derived from a search for surface states (r2SCAN) predicts that orthorhombic Ca₃Ga₄O₉ in Cmm2, No. 35 (remark: may differ on a face or cut of like energy; a learned potential puts a cut that couldn't be used 0.14 J/m² lower) has a share of the crystal's semilocal gap that the face keeps of 73 %. derived from a search for surface states (r2SCAN) predicts that orthorhombic Sr(N₃)₂ in Fddd, No. 70 has a share of the crystal's semilocal gap that the face keeps of 95 %. derived from a search for surface states (r2SCAN+rVV10) predicts that CaPo in Fm-3m has a share of the crystal's semilocal gap that the face keeps of 100 %. derived from a search for surface states (r2SCAN+rVV10) predicts that tetragonal Mg₃Hg₂Te₅ in I4̄m2, No. 119 has a share of the crystal's semilocal gap that the face keeps of 100 %. derived from a search for surface states (r2SCAN+rVV10) gives GaAl4Sb5 in Imm2 (remark: may differ on a face or cut of like energy) a share of the crystal's semilocal gap that the face keeps of 62 %. derived from a search for surface states (r2SCAN+rVV10) gives tetragonal BaGe₂P₂ in P4₂mc, No. 105 (remark: may differ on a face or cut of like energy) a share of the crystal's semilocal gap that the face keeps of 69 %. derived from a search for surface states (r2SCAN) gives orthorhombic BeGeAsP in I2₁2₁2₁, No. 24 a share of the crystal's semilocal gap that the face keeps of 51 %. derived from a search for surface states (r2SCAN+rVV10) gives defect chalcopyrite ZnAl₂Te₄ (remark: may differ on a face or cut of like energy) a share of the crystal's semilocal gap that the face keeps of 72 %.